{"formula": "o-HfO2", "sg": "No. 29", "case": "indium on the hafnium site, charge +1, spin 1, about C1 symmetry, nucleus: O with 2 Hf at 2.12 to 2.18 Å, 1 In at 2.33 Å and 1 O at 2.42 Å, with the most spin", "xc": "PBEsol on HSE06 geometries", "remark": "a lower, rearranged state exists; the electron may be partly the host's own", "a_iso(¹⁷O) [MHz]": -11.1, "anisotropic ¹⁷O hyperfine coupling constant b (A∥ = a + 2b) [MHz]": -37.0, "¹⁷O CQ [MHz]": -7.11, "N↑ − N↓ in the atom's Voronoi cell [electrons]": 0.498}